First-principles data

Q: What does PET-OMat-S (machine-learned potential) give for Pt6HfGe4 (space group P-6m2, #187)?
A: The C44 is 32.66 GPa, the ν_VRH is 0.398, the polycrystalline P-wave velocity is 3.679 km/s, the shear sound speed (polycrystalline) is 1.518 km/s and the Debye characteristic temperature from elastic data is 199.7 K.

Q: What does PET-OMat-S (machine-learned potential) give for Ta4RhFe3 (space group P4/mmm, #123)?
A: The C44 is 62.34 GPa, the ν_VRH is 0.387, the polycrystalline P-wave velocity is 4.504 km/s, the shear sound speed (polycrystalline) is 1.936 km/s and the Debye characteristic temperature from elastic data is 264.3 K.

Task: estimate the PBEsol result for CuGa2AsS2 (space group I-4m2, #119).
Answer: C44 49.43 GPa, ν_VRH 0.293, polycrystalline P-wave velocity 5.198 km/s, shear sound speed (polycrystalline) 2.813 km/s and Debye characteristic temperature from elastic data 345.8 K

Task: estimate the MACE-MPA-0 (machine-learned potential) result for W2Ir3Ru3 (space group P-3m1, #164).
Answer: C44 167.7 GPa, ν_VRH 0.281, polycrystalline P-wave velocity 6.046 km/s, shear sound speed (polycrystalline) 3.338 km/s and Debye characteristic temperature from elastic data 452.8 K

Task: estimate the PET-OMat-S (machine-learned potential) result for Sn7Ge4Pb (space group P3m1, #156).
Answer: C44 19.43 GPa, ν_VRH 0.257, polycrystalline P-wave velocity 3.469 km/s, shear sound speed (polycrystalline) 1.983 km/s and Debye characteristic temperature from elastic data 204.9 K

Q: What does PET-OMat-S (machine-learned potential) give for MoPt4Ni3 (space group I4/mmm, #139)?
A: The C44 is 109.9 GPa, the ν_VRH is 0.325, the polycrystalline P-wave velocity is 4.680 km/s, the shear sound speed (polycrystalline) is 2.385 km/s and the Debye characteristic temperature from elastic data is 331.4 K.

Task: estimate the PET-OMat-S (machine-learned potential) result for Mn3Fe3Co2Pt2 (space group P4mm).
Answer: C44 108.4 GPa, ν_VRH 0.345, polycrystalline P-wave velocity 4.838 km/s, shear sound speed (polycrystalline) 2.355 km/s and Debye characteristic temperature from elastic data 337.5 K

Task: estimate the PET-OMat-S (machine-learned potential) result for MgSc3Ni2 (space group P4/mmm, #123).
Answer: C44 44.87 GPa, ν_VRH 0.288, polycrystalline P-wave velocity 5.337 km/s, shear sound speed (polycrystalline) 2.912 km/s and Debye characteristic temperature from elastic data 365.5 K